Computed values

## tetragonal Hf₂CrSi₂ in P4/mbm
HSE results
remark: doubtful: it includes the strain energy of another functional's geometry
E_form: -0.50 eV atom⁻¹

## hexagonal Co₂AsTe₂ in P6₃/mmc, nanosheet, 1L nanosheet
r2SCAN+rVV10 results
E_form: -0.12 eV atom⁻¹

## tetragonal Zr₂PdAl in P4/mmm
HSE results
remark: doubtful: it includes the strain energy of another functional's geometry
E_form: -0.60 eV atom⁻¹

## tetragonal Cs₂TiClBr₅ in I4mm
HSE results
E_form: -1.78 eV atom⁻¹